Simulation summary

r2SCAN meta-GGA run on PtW gate on ZrO₂ (remark: a learned potential made the glass; this method failed a lab check: effective work function on HfO₂) finished: EWF = 4.41 eV
r2SCAN meta-GGA run on BaPt gate on Al₂O₃ (remark: a learned potential made the glass; this method failed a lab check: effective work function on HfO₂) finished: EWF = 3.35 eV
r2SCAN meta-GGA run on MgTa gate on SiO₂ (remark: a learned potential made the glass) finished: EWF = 3.35 eV, Φ_m of the separated electrode = 3.28 eV, unrelaxed work of adhesion = 1.29 J/m²
r2SCAN meta-GGA run on OsTi gate on HfO₂ (remark: a learned potential made the glass; this method failed a lab check: effective work function on HfO₂) finished: EWF = 3.68 eV
r2SCAN meta-GGA run on CaY gate on HfO₂ (remark: a learned potential made the glass; this method failed a lab check: effective work function on HfO₂) finished: EWF = 3.27 eV
r2SCAN meta-GGA run on BiPt gate on HfSiO₄ (remark: a learned potential made the glass; this method failed a lab check: effective work function on HfO₂) finished: EWF = 4.31 eV
r2SCAN meta-GGA run on La₃Ir gate on Al₂O₃ (remark: a learned potential made the glass; this method failed a lab check: effective work function on HfO₂) finished: EWF = 3.39 eV
r2SCAN meta-GGA run on AlW gate on HfO₂ (remark: a learned potential made the glass; this method failed a lab check: effective work function on HfO₂) finished: EWF = 3.66 eV
r2SCAN meta-GGA run on Au₃Al gate on HfO₂ (remark: a learned potential made the glass; this method failed a lab check: effective work function on HfO₂) finished: EWF = 4.10 eV
r2SCAN meta-GGA run on PtTa gate on SiO₂ (remark: a learned potential made the glass) finished: EWF = 4.29 eV, Φ_m of the separated electrode = 4.38 eV, unrelaxed work of adhesion = 1.32 J/m²
r2SCAN meta-GGA run on Mg₃Al gate on HfSiO₄ (remark: a learned potential made the glass; this method failed a lab check: effective work function on HfO₂) finished: EWF = 3.64 eV
r2SCAN meta-GGA run on Os₃Ta gate on ZrO₂ (remark: a learned potential made the glass; this method failed a lab check: effective work function on HfO₂) finished: EWF = 4.27 eV